First-principles data

At the HSE06 on r2SCAN+rVV10 geometries level, a free-standing (001) film of 2 cation layers cut from polar orthorhombic (Pca21) ZrO2 (polar axis c, 1×2 cell, with 1 × (O²⁻ added on the positive face and O²⁻ taken off on the negative face) per 53 Å² cell, faces named by its polarization as cut) (remark: not checked against measurements; the film left that phase as it relaxed, and what it became depends on the search) shows an excess energy per surface area (mean of both faces, relative to the crystal) of 1.026 J/m², an energy relative to the bulk monoclinic (P21/c) phase of 917.7 meV per cation and a vacuum level at the polarization's positive face minus that at its negative face of 0.00 eV.
At the r2SCAN on HSE06 geometries level, iridium in an interstitial position in 4H-SiC [P6₃mc] (4H polytype, charge +2, spin 1/2, about Cs symmetry, nucleus: Si with 4 C at 1.87 to 1.88 Å, 3.76 Å from the atom with the most spin) (remark: this charge is never the stable one; sensitive to the k-mesh; the isotropic part lacks core polarization) shows an isotropic ²⁹Si hyperfine coupling a of -24.6 MHz and an axial ²⁹Si hyperfine coupling b (A∥ = a + 2b) of -2.51 MHz.
At the HSE06 ΔSCF on r2SCAN+rVV10 geometries level, a Ga atom (bonded to 3 C, and to O of the surface) of intact adsorbed GaMe3 on hydroxylated anatase TiO₂(001) slab with 4.7 terminally bound OH per nm² of surface (surface coverage 0.78 nm⁻²) (remark: its lab check passed, but had no case like this; the real surface's full reconstruction is left out; its calibration, in a metal, may not carry over) shows a core-level Ga 2p3/2 binding energy (from the vacuum level of the adsorbate-free surface, calibrated to one measured line) of 1121.54 eV.
According to binary-encounter-Bethe (BEB) theory on G0W0 levels//ωB97X-D3(BJ), gaseous GaH2(PH3) (name: dihydrido(phosphine)gallium) (remark: this method missed its lab check) has a peak total electron-impact ionization cross section of 9.71 Å².
At the DFT-r2SCAN level, an O atom (bonded to 2 In, 1 Ga and 1 Zn; to 1 In, 1 Ga and 1 Zn without the defect; 3.39 Å from the defect) at an O vacancy (charge 0; the missing O was bonded to 1 In, 1 Ga and 1 Zn; nearest metals Ga at 1.7 Å, Zn at 1.9 Å, In at 2.4 Å, Zn at 3.0 Å and Zn at 3.5 Å) in amorphous mixed oxide of indium, gallium and zinc in the atomic proportions 4:2:3 (remark: not checked against measurements; a learned potential made the glass; with the core hole its sign may differ) shows an initial-state O 1s binding-energy shift (relative to its element's mean in the defect-free film) of -0.15 eV and an initial-state O 1s binding-energy shift (relative to the same atom without the defect) of -0.06 eV.
According to DFT-r2SCAN, an extra Rh atom in borophosphosilicate glass with three B and two P to 14 Si (charge 0, mean over cells) (remark: the glass is a bond-switching model) has a Bader charge of Rh (at the transition state of migration) of 0.10 e, a net spin moment (at the transition state of migration) of 1 μB, a distance from Rh to its nearest atom (at the transition state of migration) of 2.13 Å and a strain energy of the glass (at the transition state of migration) of 1.72 eV.
According to RPBE//rev-vdW-DF2, the reaction Ti(N(CH3)2)3(Cp)* → Ti(cyclo[CCHCHCHCH])(N(CH3)2)3* + H* on Si-terminated C54-TiSi2(111) precovered with 13.2 H per nm² (slab cell with a surface area of 1.82 nm²) (remark: the surface itself rearranges; the layer rearranges into a lower form than its reference; the layer has a lower arrangement that the search missed; counts from the reactant's rearranged layer; the top may be too high, as its layer is in a higher form than the reactant's; the search may have missed a lower arrangement of the layer; may include a further rebuilding of the surface; the reactant is unbound in this method, so this means little) has an activation barrier from the adsorbed reactant of 2.50 eV.
At the HSE06-D3//r2SCAN+rVV10 level, acetic acid adsorbed on GaN(0001), with three F for every four top Ga atoms (coverage 0.95 × 10¹⁴ cm⁻², molecular state) (remark: not checked against measurements; the slab has an unscreened polarization field; a bond of the surface opens) shows an adsorption energy (negative if bound) of -2.27 eV.
According to r2SCAN+rVV10//rev-vdW-DF2, CoCl on CH₃-covered, Si-terminated CoSi₂(111) (CH₃ coverage 5.4 nm⁻²) (slab cell with a surface area of 1.12 nm²) (remark: the same calculation in rev-vdW-DF2 missed its lab check on clean surfaces; the surface itself rearranges) has a formation energy (against Co(s), HCl(g) and H2(g)) of -1.14 eV and a change in adsorption energy from the clean surface (positive if weaker) of -0.09 eV.
At the RPBE level, ZrN [Fm-3m] (in tension along [221], other stresses relaxed) shows a true tensile stress (at 30% tensile strain) of 43.6 GPa, a true tensile stress (at 32.5% tensile strain) of 43.2 GPa and a true tensile stress (at 35% tensile strain) of 42.5 GPa.
According to HISS, hydrogen in an interstitial position in zircon (ZrSiO₄) (total spin moment of 1 μB in the 0 charge state and 0 μB in the -1 charge state, with a metastable structure in the 0 charge state) (remark: one charge is never the lowest (negative U); one vibration describes it poorly; such barriers missed their lab check, and real ones can be far lower) has a classical capture barrier from the configuration-coordinate curves (electron capture at charge 0) of 0.03 eV, a Marcus capture barrier (electron capture at charge 0) of 0.07 eV, a classical capture barrier from the configuration-coordinate curves (hole capture at charge -1) of 0.92 eV and a Marcus capture barrier (hole capture at charge -1) of 0.25 eV.
At the PBEsol on rescaled r2SCAN geometries level, fluorine in an interstitial position in MoN (molybdenum nitride) [Pnma] (in equilibrium with HF and H₂ at 1 bar each, compound phases excluded) (remark: not checked against measurements; the defect's cell may have distorted, which slightly raises its energy) shows a log10 of the solubility in F atoms per host atom (100 °C) of -73.7, a log10 of the solubility in F atoms per host atom (400 °C) of -43.3 and a log10 of the solubility in F atoms per host atom (800 °C) of -29.1.
At the rev-vdW-DF2 level, an ordered monolayer of the phosphonic acid C11H25O4P (R-PO(OH)2 → RPO3H* + ½ H2, R = 11-hydroxyundecyl) on pristine Al(111) (4.84 molecules/nm², 1 per cell) (remark: not checked against measurements) shows a work function of the uncoated surface of 4.32 eV.
According to LAK on r2SCAN geometries, InAlP₂:S (space group P-4m2) with S substituting 6.25% of P, [S_P] = 1.4×10²¹ cm⁻³ (periodically doped ordered alloy, neutral impurities, r2SCAN cell parameters from before doping, excluding SOC) (remark: not checked against measurements) has a number of free electrons per dopant of 1.
At the DFT-HSE06 level, a complex of tungsten incorporated on the hafnium sublattice and a vacancy on the hafnium sublattice in HfZrO₄ (hafnium zirconium oxide) [Pc] (polar orthorhombic phase, Hf and Zr in alternate (001) planes, charge -1, spin 1/2, about C1 symmetry, nucleus: O with 1 Hf at 2.12 Å, 1 Zr at 2.15 Å and 1 O at 2.23 Å, with the most spin) (remark: this charge is never the stable one) shows an isotropic ¹⁷O hyperfine coupling a of -46.1 MHz, an axial ¹⁷O hyperfine coupling b (A∥ = a + 2b) of -125 MHz, a quadrupole coupling eQVzz/h of ¹⁷O of -14.0 MHz, a field-gradient asymmetry η of 0.28, a net spin on the atom (in its Voronoi cell) of 0.834 electrons and a net s spin on the atom (in its PAW sphere) of 0.012 electrons.
At the harmonic transition-state theory on optB88-vdW//rev-vdW-DF2 level, RhH(CO)₄(a) → Rh(CO)₄(a) + H(a) on the Rh(111) facet (remark: the same calculation in rev-vdW-DF2 missed its lab check on barriers; a ligand is bound by another atom than usual; it probably has a faster way to split) shows a log10 of the backward rate constant in s⁻¹ (300 °C, per site at unit coverages) of 6.2.